{"formula": "PbAlAg4Sr2Ge2", "sg": "C2, no. 5", "xc": "r2SCAN meta-GGA", "mean interatomic distance between lead and its 8 nearest neighbouring atoms [angstrom]": 3.017, "mean interatomic distance between aluminum and its 8 nearest neighbouring atoms [angstrom]": 2.868}